cubic KO$_{3}$SbSn [No. 198] was studied in DFT-r2SCAN, where its formation enthalpy equals -1.46 eV per atom.
Experimentally, Ga2O3 (β, monoclinic, C2/m) has a formation enthalpy of -1089.1 kJ/mol. Within DFT-HSE06, alpha-Ga$_{2}$O$_{3}$ [No. 167] is found to have a formation enthalpy of -1.93 eV per atom.
Within vdW-DF3-opt2, Pb5Sn5Se9S [Cm] is found to have a theoretical energy gap of 0.61 eV.
Within DFT-r2SCAN, Ce2Ta2C3 [R-3m] is found to have a formation enthalpy of -0.51 eV per atom.
Within r2SCAN+rVV10, cubic AsTc$_{2}$V [No. 225] is found to have a bulk elastic modulus of 264 GPa.
Within HSEsol, triclinic Cs$_{12}$Sn$_{3}$Te$_{12}$Ti [No. 1] is found to have a theoretical energy gap of 1.97 eV.
Mg4NbRh4Ga [Amm2] was studied in DFT-r2SCAN, where its density equals 7.10 g/cc, its energy relative to competing phases equals 33 meV/atom, its cohesive energy of the solid equals 4.34 eV per atom and its electronic density of states at the Fermi level N(E$_{F}$) equals 0.37 per eV per atom.
Within DFT-r2SCAN, tetragonal CdGeHgP$_{4}$Si [No. 82] is found to have a volume per atom of 21.8 Å³ per atom.
Within DFT-r2SCAN, tetragonal Al$_{2}$Be$_{3}$P$_{4}$ [No. 121] is found to have a total magnetic moment per atom of 0.00 μ_B/atom.
Within r2SCAN+U, the (0001) surface of CuAl3O6 [R-3] is found to have a surface energy per unit area of 1.44 J m⁻².
Within DFT-r2SCAN, tetragonal Al$_{5}$MnSiTa [No. 123] is found to have a theoretical energy gap of 0.00 eV.
Within r2SCAN+rVV10, hexagonal Cd$_{2}$F$_{6}$Hg [No. 174] is found to have a rigidity modulus of 35 GPa and a tensile modulus of 96 GPa.